NiNa2O2 [I4/mmm, No. 139] by r²SCAN+U -> bulk modulus 51 GPa
Co8Mn3HfSi4 [Pm-3m, No. 221] by r²SCAN -> bulk modulus 225 GPa
MnCuGe [F-43m] by r²SCAN -> bulk modulus 103 GPa
Hf8N7 [P-3m1, No. 164] by r²SCAN -> bulk modulus 250 GPa
Nb11MoSb4 [P-4m2] by r²SCAN -> bulk modulus 186 GPa
MnThSiH [P4/nmm, No. 129] by r²SCAN -> bulk modulus 93 GPa
Cr4CH3 [Pm-3m, No. 221] by r²SCAN -> bulk modulus 187 GPa
BaCu2S2 [I4/mmm] by r²SCAN -> bulk modulus 73 GPa
MgCa2Li9OF13 [I4/mmm, No. 139] by r²SCAN -> bulk modulus 81 GPa
Co2MgSi4O10F2 [P-1, No. 2] by r²SCAN+U+rVV10 -> bulk modulus 66 GPa
Zn3Pt3Rh2 [Pmmm, No. 47] by r²SCAN -> bulk modulus 205 GPa
Ir3Ga2ScFe6O18 [P-31m, No. 162] by r²SCAN -> bulk modulus 205 GPa
CoFe2Mn2 [R-3m, No. 166] by r²SCAN -> bulk modulus 135 GPa
VFeSiO5 [C2/c, No. 15] by r²SCAN+U -> bulk modulus 195 GPa
α-Be3N2 by r²SCAN+rVV10 -> bulk modulus 228 GPa
LiBe2AlP2Se [P63] by r²SCAN -> bulk modulus 79 GPa